First-principles data

OFR2 gives Ti3Ni7 (C2/m) a magnetization M of 0.00 μB per atom. DFT-r2SCAN gives Sr3Ni2O6 (I4/mmm, #139) a formation energy per atom of -2.17 eV per atom. r2SCAN+rVV10 predicts that (NO2)8Ir(AsF6)7F6 (P-1, #2) has a modulus of rigidity of 12 GPa and a Young's modulus (Y) of 31 GPa. DFT-r2SCAN gives Cu2CdGeTeS3 (Cm) a crystal density of 5.11 g/cc, a decomposition energy ΔEd (compound minus competing phases) of 41 meV/atom and an E_coh per atom of 3.40 eV per atom.